Simulation summary

| formula | space group | method | magnetization μ_0M (r2SCAN) [T] |
|---|---|---|---|
| MnFeO3 | P-1 | r2SCAN | 0.23 |
| CrPoI | P2_1/m | r2SCAN | 0.00 |